Calculated properties

| Compound | Space group | Functional | Result |
|---|---|---|---|
| TiNiRhCu intermetallic | Pmmm | r²SCAN | magnitude of the Ni quadrupole coupling constant 14.3 MHz; highest Ni NQR frequency 7.89 MHz; electric field gradient V_zz at Rh -11.0 ×10²¹ V/m²; EFG asymmetry (Rh) 0.09; electric field gradient V_zz at Cu 2.78 ×10²¹ V/m²; EFG asymmetry (Cu) 0.68 |
| barium yttrium iron oxide Ba6Y2Fe4O15 | P2/c | r2SCAN+U | K_0 93 GPa |
| scandium platinum gallium germanide Sc2Pt2Ga3Ge | Cm | r²SCAN | mean atomic volume 16.8 Å3/atom |
| magnesium nitride Mg3N2 | R-3c | r²SCAN | energy separation between the two highest valence bands 0.26 eV |
| YNiGe3 | I4mm | r²SCAN | free-carrier plasma frequency 4.76 eV; r.m.s. Fermi speed 9.02 ×10⁵ m/s; bulk resistivity × electron mean free path 20.1 ×10⁻¹⁶ Ω m²; ω_p,min 2.59 eV; largest principal value of ω_p 5.54 eV; best-axis ρλ 15.2 ×10⁻¹⁶ Ω m² |
| hafnium zirconium tin carbide Hf3ZrSn2C2 | P3m1 | r²SCAN | density of states at the Fermi level with spin-orbit coupling 0.37 per eV per atom |
| Zr4PdPt intermetallic | P4/mcc | r²SCAN | L* 81; CIE 1976 a* coordinate 0.00; CIE b* 6; CIELAB chroma 6 |
| barium scandium uranium oxide Ba3ScU2O9 | Cm | r2SCAN+U | average electron effective mass 5.20 m0 |
| BaHf(BO3)2 | R-3 | r²SCAN | m_e* (DOS) 1.4 m0; CB effective density of states at 300 K 4.3e+19 cm⁻³; energy separation to the next conduction band 0.36 eV; hole mass 3.4 m0; m_dh* 4.0 m0; effective density of states in the valence band at 300 K 2e+20 cm⁻³ |
| Sn3AsTe2 | I4/mmm | r2SCAN+rVV10 | spectral extent of optical hyperbolicity 0.17 eV; mean imaginary dielectric constant ε₂ due to interband transitions at wavelengths of 800 to 2500 nm 25 |
| Ca(HSeO3)2·H2O | P-1 | r²SCAN | stiffness matrix element C45 -1.0 GPa; stiffness matrix element C46 1.3 GPa; stiffness matrix element C56 -0.4 GPa |
| Ti3CrCo2 intermetallic | Cmmm | r²SCAN | magnetization 0.31 T; spin polarisation P(E_F) -13 % |